First-principles data

## SiHMe3 adsorbed on β-Si3N4(0001) with 6.0 OH and 6.0 NH per nm², molecular adsorption, coverage 0.67 nm⁻²
r2SCAN+rVV10 results
remark: the surface is metastable, as it has a lower form
shortest non-bonded adsorbate H to surface H distance: 2.13 Å

## C2H6 on alpha-cristobalite SiO2(101) bearing 4.9 surface Si-CH3 groups per nm², molecular adsorption, coverage 0.61 nm⁻²
r2SCAN+rVV10 results
shortest non-bonded adsorbate H to surface H distance: 2.29 Å
largest C-H bond length change upon adsorption: 0.002 Å
largest change in C–C bond distance upon adsorption: 0.000 Å

## RuCp2 adsorbed on 4H-SiC(0001), with one H on each top Si atom, molecular adsorption, coverage 1.02 nm⁻²
r2SCAN+rVV10 results
shortest non-bonded adsorbate H to surface H distance: 2.46 Å

## SiMe3Cl adsorbed on Si(111), with one CH3 on each top Si atom, molecular adsorption, coverage 0.87 nm⁻²
r2SCAN+rVV10 results
shortest non-bonded adsorbate H to surface H distance: 2.35 Å

## SiMe3Cl adsorbed on TiN(111), with a full layer of NH in the places of the next N, molecular adsorption, coverage 1.08 nm⁻²
r2SCAN+rVV10 results
remark: an idealized termination
shortest non-bonded adsorbate H to surface H distance: 2.10 Å
largest Si-Cl bond length change upon adsorption: 0.013 Å